Q: What does PW91 give for WMo2(001) (space group #69) (film thickness 20.0 Å)?
A: The work function is 4.15 eV.

Q: What does MACE-MPA-0+D3(BJ) (machine-learned potential) give for ordered LiTa0.5Nb0.5O3 (space group #146)?
A: The alloy formation enthalpy from the R3c parent compounds LiNbO3 and LiTaO3 is -6.308 meV per atom.

Q: What does DFT (PBE) give for zirconium(IV) oxide(100) (space group #137) (film thickness 5.4 Å)?
A: The ionization potential (IP) is 4.95 eV.

Task: estimate the DFT (PBEsol) result for a neutral vacant Ga site in Ga2AlAs3 (space group #44) (supercell size: 30 atoms).
Answer: mean outward displacement of first-shell atoms from the defect site -0.278 Å and largest displacement magnitude among host-lattice atoms 0.315 Å

Q: What does PBE+D4 give for LiAg(001) (space group #141) (film thickness 7.5 Å) (remark: doubtful)?
A: The DOS near EF (about ±0.2 eV) is 0.261 states/eV per atom.

Task: estimate the MACE-MPA-0 (machine-learned potential) result for TiNbO4 (space group I-4m2).
Answer: formation enthalpy -2.90 eV atom⁻¹

Q: What does r2SCAN+D3(BJ) give for Sn4SeSO6 (space group #160)?
A: The mean atomic volume is 16.6 Å^3/atom.

Task: estimate the DFT (PBE) result for KNbS2(11-20) (space group #194) (film thickness 6.8 Å).
Answer: E_vac − E_CBM 1.98 eV

Task: estimate the r2SCAN meta-GGA result for ordered PtGe0.5Si0.5 (space group #26).
Answer: DOS near EF (about ±0.4 eV) 0.245 states/eV per atom

Task: estimate the r2SCAN meta-GGA result for VPtNi(110) (space group #47) (film thickness 4.3 Å).
Answer: DOS near EF (about ±0.2 eV) 0.683 states/eV per atom

Task: estimate the DFT (PBE) result for a (100)-oriented film of nickel monosilicide (≈8 Å thick, Si → Ge substitution at the outermost Si sites).
Answer: work function 4.67 eV

Task: estimate the r2SCAN+D4 result for β-disilver telluride(010) (space group #14) (film thickness 6.8 Å).
Answer: computed direct band gap 0.989 eV